Computed values

formula	symmetry	system	functional	result
Ba₃Au	-	thin (112̄0)-oriented layer, with a thickness of about 14 Å	DFT-PBEsol	density of states within about 0.2 eV of the Fermi energy 1.238 states/eV per atom
Cu2GeTe3	-	(010) film, about 13 Å thick	BEEF-vdW	density of states within about 0.2 eV of the Fermi energy 0.175 states/eV per atom
LaAu	-	thin (001)-oriented layer, approx. thickness 9 Å, Cu instead of the outermost Au	DFT-PBEsol	density of states within about 0.2 eV of the Fermi energy 0.989 states/eV per atom
L10 FeNi	P4/mmm	(110) surface, 7.0 Å film	DFT (LDA)	density of states within about 0.2 eV of the Fermi energy 1.103 states/eV per atom; spin polarisation in the vicinity of the Fermi level -64.44 %; maximum site-projected spin moment 2.885 Bohr magnetons
IrPd5	P-6m2	(11-20) surface, 5.5 Å film	r²SCAN+SOC	density of states within about 0.2 eV of the Fermi energy 1.783 states/eV per atom
(100)-oriented HfZrAg surface	P4/nmm	6.2 Å slab	HSE12	density of states within about 0.2 eV of the Fermi energy 0.568 states/eV per atom
Rb	I4/mmm	-	r²SCAN+SOC	density of states within about 0.2 eV of the Fermi energy 0.827 states/eV per atom; mean carrier speed at the Fermi energy 8.175 10⁵ m/s
YScCS	R3m	-	r²SCAN+D3(BJ)-ATM	density of states within about 0.2 eV of the Fermi energy 0.024 states/eV per atom